First-principles data

DFT-PBEsol predicts that a (11-20)-oriented surface of rhombohedral GdTlSe2 (gadolinium thallium selenide) (space group R-3m) (4.1 Å thick layer) has a conduction band minimum below the vacuum level of 3.83 eV.

r²SCAN-L predicts that a neutral Zn vacancy (site 3 of 7) in Zn7S5Te2 (space group Cm) (28-atom cell, from the pure elements) (remark: doubtful: it includes the strain energy of another functional's geometry) has an E_form of 2.93 eV.

DFT-HSE06 predicts that Ti10Al3Sb3 (space group P-62m) has a density of states N(E) averaged over approximately E_F ± 0.4 eV of 0.488 states/eV per atom.

DFT-PBEsol predicts that the (11-20) surface of BiSF (space group P63mc) (6.0 Å film) has a conduction band minimum below the vacuum level of 3.52 eV.

DFT-r2SCAN gives tetragonal MoPt4 intermetallic (space group I4/mmm) a mean atomic volume of 15.2 A^3/atom.

MS0 predicts that a (11-20)-oriented surface of trigonal CaGeSeO6 (space group P312) (7.3 Å thick layer) has a conduction band minimum below the vacuum level of 4.54 eV.

DFT-HSE06 predicts that monoclinic Ga2Al5N7 (gallium aluminum nitride) (space group C2/m) has a calculated smallest direct gap of 4.664 eV.

DFT-r2SCAN predicts that orthorhombic Co4Ni5Pt intermetallic (space group Amm2) has a density of states N(E) averaged over approximately E_F ± 0.4 eV of 0.877 states/eV per atom, an electron spin polarization in an energy window around E_F of -66.63 %, an isotropic shear modulus μ (Hill approximation) of 89.18 GPa, a Young's modulus (Voigt–Reuss–Hill average) of 236.0 GPa, a highest spin magnetic moment among all atomic sites of 2.019 Bohr magnetons and an enthalpy of mixing ΔH_mix from the I4/mmm end members Co2Pt3 and Co2Ni3 of -1.973 meV atom⁻¹.

N12 predicts that a (010)-oriented surface of orthorhombic NiCuAl intermetallic (space group Cmcm) (5.9 Å thick layer) (remark: doubtful) has a density of states N(E) averaged over approximately E_F ± 0.2 eV of 0.444 states/eV per atom.

DFT-r2SCAN gives the neutral Mg_Sc defect (site 1 of 3) in tetragonal MgSc5Pt4 intermetallic (space group P4/mmm) (cell size N_atoms = 40) a density of states N(E) averaged over approximately E_F ± 0.4 eV of 0.634 states/eV per atom.

DFT-PBEsol gives the Nb_Sc defect in tetragonal ScCuGa2 intermetallic (space group P4/mmm) (1 in every 8 substituted) a ΔE_sub of 0.40 eV.

DFT-PBEsol gives the O_S defect in tetragonal Yb2MnS4 (ytterbium manganese sulfide) (space group I4_1/amd) (1 in every 16 substituted) an a-axis length of 7.543 Å, a c-axis lattice parameter of 10.67 Å, an average distance from the dopant site to its nearest neighbor of 2.235 Å and a relative variation of the volume per atom of -3.119 %.

WC predicts that the (110) surface of Mn2Sn3O8 (space group C2/m) (10.5 Å film) has a conduction band minimum below the vacuum level of 5.05 eV.

DFT-r2SCAN predicts that the Al_Fe defect in rhombohedral FeCo3PtNi3 intermetallic (space group R-3m) (1 in every 4 substituted) has a ΔE_sub of -0.79 eV.

DFT-PBEsol predicts that a (010)-oriented surface of orthorhombic ordered In0.8Ga0.2P0.8As0.2 (space group Imm2) (4.1 Å thick layer) has a calculated smallest direct gap of 1.261 eV.

DFT (LDA) gives hexagonal Sc2Zn3Al intermetallic (space group P6_3/mmc) (remark: doubtful: it includes the strain energy of another functional's geometry) an enthalpy of formation of -0.42 eV per atom.

DFT-PBEsol gives tetragonal MgHf2Ni2 intermetallic (space group P4/mbm) a C33 of 197.0 GPa, a C44 of 60.51 GPa, a ν (Hill average) of 0.315, a v_L (polycrystal) of 4.449 km/s, a transverse sound velocity v_t of the polycrystalline aggregate of 2.312 km/s and a Debye temperature from elastic wave velocities of 303.3 K.

DFT-r2SCAN gives Cd substituting for Pd (next to 3 Ag and 9 Pd) in Pd6Ag2Cu3 (space group R-3m) (5.56% Cd) an a-axis length of 2.768 Å, a c-axis lattice parameter of 72.52 Å, a mean dopant–neighbour distance over the 12 closest atoms of 2.814 Å and a relative variation of the volume per atom of 0.783 %.

DFT-PBEsol predicts that a (100)-oriented surface of tetragonal TiNiGe2 (titanium nickel germanide) (space group P4/nmm) (3.7 Å thick layer) has a ⟨d_NN⟩ of 2.406 Å, a height difference between the highest and lowest nuclei in the film of 2.542 Å and a minimum distance between any two atoms of 2.383 Å.

DFT-r2SCAN predicts that the Cd_Sc defect (site 3 of 3) in trigonal Sc5AlN6 (scandium aluminum nitride) (space group P-3m1) (1 in every 20 substituted) has a ΔE_sub of 6.81 eV.

AM05 predicts that a neutral W vacancy (site 2 of 2) in hP16-WB3 (space group P63/mmc) (48-atom cell) has a density of states N(E) averaged over approximately E_F ± 0.4 eV of 0.153 states/eV per atom.

DD-r²SCANH predicts that Ge substituting for Mo in BaMoO4 (space group C2/c) (1 in 4) (remark: doubtful) has a calculated max. energy gap near E_F of 3.393 eV. Experiment gives undoped BaMoO4 (scheelite, I41/a) an optical gap of 4.47 eV (powder, ball-milled 30 min at 850 rpm, crystallite size 27 nm, UV-Vis absorption).

DFT-HSE06 predicts that the neutral V_W defect (site 2 of 2) in orthorhombic Ta2W3C5 (tantalum tungsten carbide) (space group Amm2) (30-atom supercell, referenced to the pure elements) (remark: doubtful: it includes the strain energy of another functional's geometry) has an E_form of 5.52 eV.

DFT-PBEsol gives USeTe (space group Pnma) an enthalpy of formation of -0.84 eV per atom.

DFT-r2SCAN gives a (100)-oriented surface of tetragonal K2CdSnS4 (potassium cadmium tin sulfide) (space group I-4) (7.2 Å thick layer) an ionization potential of 6.00 eV.

DFT-r2SCAN gives a sheet of V2CdCl6 (space group C2/m) (2 layers) (remark: not the ground state) a total magnetic moment per atom of 0.67 Bohr magnetons per atom.

r²SCAN-L gives the Sc_Ni defect in ilmenite nickel titanium oxide (dopant: Sc, 12.5%) (remark: not the ground state) a total magnetization of the cell of 13 Bohr magnetons and a highest spin magnetic moment among all atomic sites of 1.550 Bohr magnetons.

DFT-r2SCAN gives a (010)-oriented surface of monoclinic CoMnS3 (cobalt manganese sulfide) (space group P2_1/m) (11.4 Å thick layer) a total magnetic moment per atom of 0.91 Bohr magnetons per atom.

DFT-HSE06 gives VNi2Al (space group P4/mmm) a density of states N(E) averaged over approximately E_F ± 0.2 eV of 0.597 states/eV per atom and a Fermi-surface average of v_F of 4.579 10⁵ m/s.

DFT-r2SCAN gives a (001)-oriented surface of orthorhombic Ir2Ni intermetallic (space group Immm) (11.7 Å thick layer) a surface energy γ of 3.55 J m⁻².

DFT (LDA) gives orthorhombic Ca2Ir3NiGe4 (calcium iridium nickel germanide) (space group C222) a density of states N(E) averaged over approximately E_F ± 0.4 eV of 0.558 states/eV per atom.

SevenNet-0 (machine-learned potential) predicts that trigonal SrMgCu2Zn2 intermetallic (space group P-3m1) has a lowest ω_opt(Γ) (< 0 if imaginary) of 56.19 cm-1.